{"formula": "Ta-Nb-Mo compound Ta4Nb2Mo", "sg": "Cmmm", "xc": "PET-MAD-S 1.6 (machine-learned potential)", "ΔEf [eV per atom]": 0.06}
{"formula": "Ti6RhNi5", "sg": "C2/m", "xc": "DFT (PBEsol)", "ΔEf [eV per atom]": -0.45}
{"formula": "Ta-Nb compound Ta4Nb3", "sg": "R-3m", "xc": "r2SCAN meta-GGA", "ΔEf [eV per atom]": 0.00}
{"formula": "Ta-Mo compound TaMo", "sg": "C2/m", "xc": "MACE-MPA-0 (machine-learned potential)", "ΔEf [eV per atom]": -0.16}
{"formula": "Ag2ZnSiO4", "sg": "I-4", "xc": "r2SCAN meta-GGA", "ΔEf [eV per atom]": -1.63}
{"formula": "Ca2N2S", "sg": "C2/c", "xc": "HSE06 hybrid DFT", "remark": "doubtful: it includes the strain energy of another functional's geometry", "ΔEf [eV per atom]": -1.10}
{"formula": "Ti2Si3C5", "sg": "Cm", "xc": "DFT (PBEsol)", "ΔEf [eV per atom]": -0.11}
{"formula": "BiSb3W2O12", "sg": "Cm", "xc": "DFT (PBEsol)", "ΔEf [eV per atom]": -1.72}
{"formula": "ZrRuCoGa", "sg": "F-43m", "xc": "PET-OMat-S (machine-learned potential)", "ΔEf [eV per atom]": -0.50}
{"formula": "KRhTe2 (potassium rhodium telluride)", "sg": "P-3m1", "xc": "r2SCAN meta-GGA", "ΔEf [eV per atom]": -0.75}
{"formula": "InGa2AlO6 (indium gallium aluminum oxide)", "sg": "C2/c", "xc": "HSE06 hybrid DFT", "ΔEf [eV per atom]": -2.14}
{"formula": "SrLu2F8 (strontium lutetium fluoride)", "sg": "C2/m", "xc": "DFT-LDA", "remark": "doubtful: it includes the strain energy of another functional's geometry", "ΔEf [eV per atom]": -4.25}
{"formula": "Na2MgIrO4 (sodium magnesium iridium oxide)", "sg": "P2/m", "xc": "SevenNet-l3i5 (machine-learned potential)", "ΔEf [eV per atom]": -1.57}
{"formula": "Ca-Au-In-Ga compound Ca2Au3InGa4", "sg": "P-4m2", "xc": "MS2", "ΔEf [eV per atom]": -0.55}
{"formula": "GeSeTe", "sg": "Pmm2", "xc": "PBEsol+D3", "remark": "doubtful: it includes the strain energy of another functional's geometry", "ΔEf [eV per atom]": -0.05}
{"formula": "ZnHfO3 (zinc hafnium oxide)", "sg": "R3c", "xc": "MACE-MPA-0 (machine-learned potential)", "remark": "doubtful", "ΔEf [eV per atom]": -2.80}